Formula & Case & Functional & Remark & Result \\
\hline
penetration of atomic hydrogen into the aluminum-terminated (100) surface of NiAl & θ_H = 1.5 atoms/nm², lowest surface minimum → lowest subsurface minimum ≤ 2.15 Å deep & rev-vdW-DF2 & not checked against measurements & zero-point-exclusive overall barrier height 1.37 eV; ZPE correction to the activation energy -0.01 eV; kinetic prefactor (300 °C) 6e+12 s⁻¹ \\
adsorbate-free Ti(0001) & surface Ti atom (bonded to H and 9 Ti, and to N and C of the adsorbate; 0.1 Å above the adsorbate-free surface's top heavy atom) beside reacted SiMe2(NMe2)2 (split into C4H10NSi (on Ti), 2 × H (on Ti) and C2H6N (on Ti)), at a coverage of 0.84/nm² & PBEsol ΔSCF on r2SCAN+rVV10 geometries & its lab check passed, but had no case like this; other products may be lower & binding energy of the Ti 2p3/2 photoemission line (zero at the Fermi level, calibrated using one measured line) 453.83 eV; E_B(Ti 2p3/2) − E_B(substrate Ti 2p3/2) 0.10 eV \\
a-In-Zn-O (cation ratio In:Zn = 1:2) & Zn atom (bonded to 4 O; 3.86 Å from the defect) at an O vacancy holding one H (charge -1; as H on metal; the missing O was bonded to 4 Zn; nearest metals Zn at 1.8 Å, Zn at 1.8 Å, Zn at 2.0 Å, Zn at 2.1 Å and Zn at 2.9 Å) & LAK on r2SCAN geometries & such values missed their lab check; a learned potential made the glass; it may ionize in a larger cell; metals trap two of the electrons, and in HSE06 such forms are almost never as stable as charge +1 & ⁶⁷Zn quadrupolar coupling constant C_Q 19.9 MHz \\
activated complex in the gas-phase abstraction reaction of Al(C₂H₅)₃ with atomic fluorine that yields Al(CH₃CH)(C₂H₅)₂ and HF & on the doublet surface & ωB97X-D3(BJ) & - & imaginary-mode wavenumber (magnitude) 175 cm-1; internuclear distance R(Al–F) of the additional bond between the two reactant fragments 2.22 angstrom; Mayer bond order for the additional inter-reactant Al-F bond 0.25; sum of Hirshfeld charges on the atoms of the first reactant 0.07 e; net spin population on the first reactant fragment 0.99 \\
isolated Ag adatom at the B-type step (triangular microfacet) on Os(0001) & - & transition-state theory on r2SCAN+rVV10 & this method missed its lab check on barriers & single-path hop rate of a step-attached adatom along the step foot at 25 °C 390000 s⁻¹; single-path hop rate of a step-attached adatom along the step foot at 100 °C 8.2e+06 s⁻¹; single-path hop rate of a step-attached adatom along the step foot at 250 °C 2.6e+08 s⁻¹; single-path hop rate of a step-attached adatom along the step foot at 400 °C 1.8e+09 s⁻¹ \\
bare ZrN(100) & ordered monolayer of the amine C12H27N (R-NH2 → RNH2*, R = dodecyl), 3.18 molecules per nm², 1 per cell & optB88-vdW on rev-vdW-DF2 geometries & not checked against measurements; noisy by about 0.05 eV & work function of the bare surface 2.70 eV \\
gaseous BMe(NMe2)2 & name: bis(dimethylamino)(methyl)borane & G0W0@ωB97X-D3(BJ)//ωB97X-D3(BJ) & - & binding energy of occupied level 13, counted from the highest, with levels of like energy grouped 16.3 eV; binding energy of occupied level 14, counted from the highest, with levels of like energy grouped 17.1 eV \\
Au2 cluster on H-terminated Si(111) (one H per top Si atom) & lowest-energy motif found, surface reactions not excluded & rev-vdW-DF2 & the same calculation in r2SCAN+rVV10 missed its lab check; it reacts with the surface, and a lower structure may well be missing & island binding energy per atom with respect to well-separated adatoms (> 0 if bound) 0.96 eV \\